At the r2SCAN+rVV10 level, Hf0.5Zr0.5O2 in the polar orthorhombic Pca2_1 structure doped with Sn at 6.25% of cation sites and containing uncompensated O vacancies at 1.56% of O sites (σ = 0, single SQS configuration, Hf15Zr15Sn2O63) (remark: not checked against measurements) shows a mean static permittivity (at fixed strain) of 23.3, a mean optical permittivity of 4.98, a static permittivity along the long axis a (at fixed strain) of 20.3, a static permittivity along b (at fixed strain) of 24.6 and a static permittivity along the polar axis c (at fixed strain) of 25.1.

According to HSE06 hybrid DFT, polar o-HfO2 co-doped with cation-site Y (6.25%) and anion-site F (3.12%) (σ = 0, single SQS configuration, Hf30Y2O62F2) has a mean static permittivity (at fixed strain) of 20.5, a static permittivity along the long axis a (at fixed strain) of 18.1, a static permittivity along b (at fixed strain) of 21.9 and a static permittivity along the polar axis c (at fixed strain) of 21.5.

At the HSE06 hybrid DFT level, aluminum and tungsten co-doped tetragonal-phase Hf0.5Zr0.5O2 (P42/nmc), at 12.5% and 6.25% of cation sites, respectively (σ = 0, single SQS configuration, Hf13Zr13Al4W2O64) (remark: the same calculation in r2SCAN+rVV10 missed its lab check; the tetragonal cell is distorted, and is tetragonal only on average) shows a mean static permittivity (at fixed strain) of 33.0, a lowest principal static permittivity (at fixed strain) of 18.0, a middle principal static permittivity (at fixed strain) of 30.3 and a highest principal static permittivity (at fixed strain) of 50.8.

At the r2SCAN+rVV10 with PBEsol's Born charges and ε∞ level, a periodic stack of TiO2 and SnO2 (001) layers sharing one rutile lattice (1 and 1 cation planes in turn, stress-free, space group Cmm2, the ideal rutile cell's axes a ≤ b, single domain at 0 K and fixed strain) (remark: this method missed its lab check; the cell is polar, so this may be a frozen ferroelectric's response; undoped rutile TiO2 comes out much too soft) shows a mean static permittivity of 34.9, a static permittivity normal to the layers of 61.5, a static permittivity along a of 21.5, a static permittivity along b of 21.5 and a static permittivity along c of 61.5.

At the r2SCAN+rVV10 with PBEsol's Born charges and ε∞ level, rutile TiO2 with 1 Ga for Ti and 1 interstitial H in 8 formula units (lowest arrangement found, stress-free, space group P1, the ideal rutile cell's axes a ≤ b, single domain at 0 K and fixed strain) (remark: this method missed its lab check; the cell is polar, so this may be a frozen ferroelectric's response; undoped rutile TiO2 comes out much too soft) shows a mean static permittivity of 132, a static permittivity along a of 119, a static permittivity along b of 133 and a static permittivity along c of 143.

According to HSE06 hybrid DFT, tetragonal (P42/nmc) HfO2 with Ti on 3.12% of the cation sites (stress-free, one quasi-random Hf31TiO64 cell) (remark: the same calculation in r2SCAN+rVV10 missed its lab check; functionals disagree widely) has a mean static permittivity (at fixed strain) of 78.2, a lowest principal static permittivity (at fixed strain) of 17.6, a middle principal static permittivity (at fixed strain) of 108.4 and a highest principal static permittivity (at fixed strain) of 108.4.

According to HSE06 hybrid DFT, monoclinic (P21/c) HfO2 with Sr on 6.25% of the cation sites and compensating vacancies on 3.12% of the O sites (stress-free, one quasi-random Hf30Sr2O62 cell) has a mean static permittivity (at fixed strain) of 17.5, a lowest principal static permittivity (at fixed strain) of 15.3, a middle principal static permittivity (at fixed strain) of 18.3 and a highest principal static permittivity (at fixed strain) of 18.9.

According to DFT-LDA, rutile-phase TiO2 ((101) film at -1% biaxial strain, space group P21/c, the ideal rutile cell's axes, single domain at 0 K and fixed strain) (remark: the same calculation in r2SCAN+rVV10 missed its lab check; functionals disagree over twofold along one direction; undoped rutile TiO2 comes out much too soft) has a mean static permittivity of 193, a static permittivity normal to the film of 258, a static permittivity along a of 170, a static permittivity along b of 157 and a static permittivity along c of 251.

According to r2SCAN+rVV10 with PBEsol's Born charges and ε∞, perovskite SrTiO3 with 1 Ba for Sr in 4 formula units ((001) film at -1% biaxial strain, space group P4mm, pseudocubic axes a ≤ b, single domain at 0 K and fixed strain) (remark: this method missed its lab check; for one orientation of the dopants; the cell is polar, so this may be a frozen ferroelectric's response; omits the quantum motion that keeps real SrTiO3 non-polar) has a mean static permittivity of 192, a static permittivity normal to the film of 56.2, a static permittivity along a of 260, a static permittivity along b of 260 and a static permittivity along c of 56.2.

According to r2SCAN meta-GGA, polar orthorhombic Hf0.5Zr0.5O2 (space group 29) with cation-site Sc at 6.25% and compensating O vacancies on 1.56% of the O sublattice ((001)-oriented film at -3% biaxial strain, single Hf15Zr15Sc2O63 special quasirandom structure) (remark: not checked against measurements) has a mean static permittivity (at fixed strain) of 21.4, a static permittivity normal to the film (at fixed strain) of 24.2, a mean optical permittivity of 4.85, a static permittivity along the long axis a (at fixed strain) of 18.4, a static permittivity along b (at fixed strain) of 21.5 and a static permittivity along the polar axis c (at fixed strain) of 24.2.

According to DFT-LDA, the tetragonal (P42/nmc) phase of ZrO2 doped with Ga on 6.25% of cation sites, with 1.56% of the O sites vacant for charge compensation (lattice-matched to the polar phase's (111) plane under -2% biaxial strain, own minimum-energy orientation, cation disorder from a single Zr30Ga2O63 SQS) (remark: the same calculation in r2SCAN+rVV10 missed its lab check) has a mean static permittivity (at fixed strain) of 35.5, a static permittivity normal to the film (at fixed strain, with its fourfold axis at about 55° to the film's normal) of 43.4, a lowest principal static permittivity (at fixed strain) of 20.5, a middle principal static permittivity (at fixed strain) of 33.8 and a highest principal static permittivity (at fixed strain) of 52.0.

At the r2SCAN+rVV10 level, polar orthorhombic ZrO2 (space group 29) with cation-site Ba at 3.12% and compensating O vacancies on 1.56% of the O sublattice ((111)-oriented film at 0% biaxial strain, single Zr31BaO63 special quasirandom structure) (remark: not checked against measurements) shows a mean static permittivity (at fixed strain) of 25.3, a static permittivity normal to the film (at fixed strain) of 25.5, a mean optical permittivity of 5.03, a static permittivity along the long axis a (at fixed strain) of 21.9, a static permittivity along b (at fixed strain) of 26.3 and a static permittivity along the polar axis c (at fixed strain) of 27.6.

At the r2SCAN meta-GGA level, polar orthorhombic (Pca21) HfO2 with uncompensated vacancies on 1.56% of the O sites ((111) film at 0% biaxial strain, Hf32O63 cell) (remark: not checked against measurements) shows a mean static permittivity (at fixed strain) of 21.7, a static permittivity normal to the film (at fixed strain) of 21.8, a mean optical permittivity of 4.87, a static permittivity along the long axis a (at fixed strain) of 19.3, a static permittivity along b (at fixed strain) of 23.7 and a static permittivity along the polar axis c (at fixed strain) of 22.0.

According to HSE06 hybrid DFT, ZrO2 in the polar orthorhombic Pca2_1 structure doped with Si at 6.25% of cation sites and containing uncompensated O vacancies at 3.12% of O sites (σ = 0, single SQS configuration, Zr30Si2O62) (remark: not checked against measurements) has a mean static permittivity (at fixed strain) of 25.1, a mean optical permittivity of 4.87, a static permittivity along the long axis a (at fixed strain) of 19.9, a static permittivity along b (at fixed strain) of 26.7 and a static permittivity along the polar axis c (at fixed strain) of 28.7.

At the DFT-LDA level, C-substituted Pca2₁ Hf0.5Zr0.5O2, 3.12% of cation sites (σ = 0, single SQS configuration, Zr16Hf15CO64) shows a mean static permittivity (at fixed strain) of 22.0, a static permittivity along the long axis a (at fixed strain) of 19.8, a static permittivity along b (at fixed strain) of 23.2 and a static permittivity along the polar axis c (at fixed strain) of 23.0.

According to r2SCAN meta-GGA, m-phase HfO2 (P21/c) containing aluminum at 3.12% and vanadium at 3.12% of all cations (σ = 0, single SQS configuration, Hf30AlVO64) has a mean static permittivity (at fixed strain) of 18.9, a lowest principal static permittivity (at fixed strain) of 15.4, a middle principal static permittivity (at fixed strain) of 19.7 and a highest principal static permittivity (at fixed strain) of 21.7.

According to GGA-PBEsol, Ga-doped, O-deficient anatase TiO2 (2 Ga_Ti + 1 V_O in 12 f.u.) (most stable configuration found, cell and ions fully relaxed, C2/m symmetry, ideal anatase axes (a ≤ b), single-domain response at fixed strain, T = 0 K) (remark: the same calculation in r2SCAN+rVV10 missed its lab check) has a mean static permittivity of 34.4, a static permittivity along a of 36.4, a static permittivity along b of 44.6 and a static permittivity along c of 22.3.

According to r2SCAN meta-GGA, Hf0.5Zr0.5O2 in the monoclinic P21/c phase with cation-site fractions of 6.25% Y and 3.12% Ti and a compensating O-site vacancy fraction of 1.56% (σ = 0, single SQS configuration, Zr15Hf14Y2TiO63) has a mean static permittivity (at fixed strain) of 19.0, a lowest principal static permittivity (at fixed strain) of 16.3, a middle principal static permittivity (at fixed strain) of 19.5 and a highest principal static permittivity (at fixed strain) of 21.1.

According to r2SCAN meta-GGA, P21/c HfO2 with 6.25% of the cations replaced by Er, charge-balanced by O vacancies at 1.56% site concentration (lattice-matched to the polar phase's (001) plane under 0% biaxial strain, own minimum-energy orientation, cation disorder from a single Hf30Er2O63 SQS) (remark: not checked against measurements) has a mean static permittivity (at fixed strain) of 17.3, a static permittivity normal to the film (at fixed strain, with its long axis along the film's normal and its twofold axis in the film's plane) of 15.0, a mean optical permittivity of 4.50, a lowest principal static permittivity (at fixed strain) of 14.6, a middle principal static permittivity (at fixed strain) of 18.5 and a highest principal static permittivity (at fixed strain) of 18.8.

According to DFT-LDA, Ce-doped m-ZrO2 (P21/c), 6.25 cat% Ce (lattice-matched to the polar phase's (001) plane under -1% biaxial strain, own minimum-energy orientation, cation disorder from a single Zr30Ce2O64 SQS) (remark: not checked against measurements) has a mean static permittivity (at fixed strain) of 19.7, a static permittivity normal to the film (at fixed strain, with its long axis along the film's normal and its twofold axis in the film's plane) of 16.7, a mean optical permittivity of 5.46, a lowest principal static permittivity (at fixed strain) of 16.5, a middle principal static permittivity (at fixed strain) of 20.6 and a highest principal static permittivity (at fixed strain) of 22.1.

According to r2SCAN meta-GGA, the P42/nmc tetragonal modification of ZrO2 (lattice-matched to the polar phase's (111) plane under -2% biaxial strain, in its own preferred orientation by energy) (remark: the same calculation in r2SCAN+rVV10 missed its lab check) has a mean static permittivity (at fixed strain) of 49.0, a static permittivity normal to the film (at fixed strain, with its fourfold axis at about 55° to the film's normal) of 67.0, a lowest principal static permittivity (at fixed strain) of 17.5, a middle principal static permittivity (at fixed strain) of 42.3 and a highest principal static permittivity (at fixed strain) of 87.1.

According to HSE06 hybrid DFT, tetragonal (P42/nmc) Hf0.5Zr0.5O2 with Gd on 6.25% of the cation sites and Ta on 6.25% of the cation sites (stress-free, one quasi-random Hf14Zr14Gd2Ta2O64 cell) (remark: the same calculation in r2SCAN+rVV10 missed its lab check; the tetragonal cell is distorted, and is tetragonal only on average; linear only in small fields) has a mean static permittivity (at fixed strain) of 43.9, a lowest principal static permittivity (at fixed strain) of 19.5, a middle principal static permittivity (at fixed strain) of 51.4 and a highest principal static permittivity (at fixed strain) of 60.9.

At the r2SCAN meta-GGA level, Ce-doped t-Hf0.5Zr0.5O2 (P42/nmc, 6.25% Ce on cation sites) (lattice-matched to the polar phase's (111) plane under -2% biaxial strain, own minimum-energy orientation, cation disorder from a single Hf15Zr15Ce2O64 SQS) (remark: the same calculation in r2SCAN+rVV10 missed its lab check; the tetragonal cell is distorted, and is tetragonal only on average) shows a mean static permittivity (at fixed strain) of 26.8, a static permittivity normal to the film (at fixed strain, with its fourfold axis at about 55° to the film's normal) of 24.4, a lowest principal static permittivity (at fixed strain) of 17.2, a middle principal static permittivity (at fixed strain) of 29.2 and a highest principal static permittivity (at fixed strain) of 34.1.